MoFeIr2 in Pmmm by TM (remark: not the ground state) => calculated bandgap 0.00 eV
Ga3Al3N4P2 in P3m1, -3% uniaxial strain along [11-20] by HSE06 => calculated bandgap 0.00 eV
LiZrCoPb in F-43m by HSE12 => calculated bandgap 1.59 eV
La6In2C in Fm-3m, at p = 1.5 GPa by optPBE-vdW => calculated bandgap 0.00 eV
Hg2Sn2AsSb3 in Fmm2 by PBEsol+D3(BJ) => calculated bandgap 0.00 eV
MnP-type palladium monosilicide by HSE12s => calculated bandgap 0.00 eV; vs measured: band gap 0 eV (B31, a metal, no gap)
CsMoSO6 in P312 by r2SCAN => calculated bandgap 0.52 eV
CdGa4Sb4Se in R3m by WC => calculated bandgap 0.00 eV
Sr4PdCuZn2 in P-6m2, on the lattice of Ba4PdCuZn2 by HSE03 => calculated bandgap 0.00 eV
Ag3Ni3Al in R3m, on the lattice of Ag3Cu3Al by r2SCAN => calculated bandgap 0.00 eV
Nb2MoReSe8 in P3m1 by rVV10 => calculated bandgap 0.00 eV
LiCo2SbSe4 in I-42m by PBEsol => calculated bandgap 0.00 eV
MgCuAgZn6 in Cm, (010) biaxial strain, ε = +0.75% by r2SCAN+D3(BJ) => calculated bandgap 0.00 eV
CdHg2ZnO4 in Cmmm by r2SCAN => calculated bandgap 0.00 eV
MgZnS2 in P-4m2, (001) biaxial strain, ε = +0.75% by DD-r2SCANH => calculated bandgap 4.49 eV
SrAuCu4 in P-6m2 by HSE06 => calculated bandgap 0.00 eV
Au4Pt3 in Imm2 by PBEsol => calculated bandgap 0.00 eV
Sr4GeTeSe4 in I4/m by HSE06 => calculated bandgap 1.94 eV
Fe2CrCSn in P4/mmm, -2% biaxial strain in the (001) plane by MGGAC => calculated bandgap 0.00 eV
MgCd6ZnS8 in P-42m by LC-ωPBE => calculated bandgap 7.47 eV
La2MnIr3P4 in P-4m2 by PBEsol+DMFT => calculated bandgap 0.00 eV
Ge2Te5 in C2/m, shear strain of +5.4% between the [100] and [010] directions by LDA => calculated bandgap 0.27 eV
beta-quartz-type aluminium orthophosphate by HSE06 => calculated bandgap 7.46 eV; vs measured: AlPO4 (phase not stated): optical gap 8.1 eV
Fe5PtNi2 in I4/mmm by PBEsol+DMFT => calculated bandgap 0.00 eV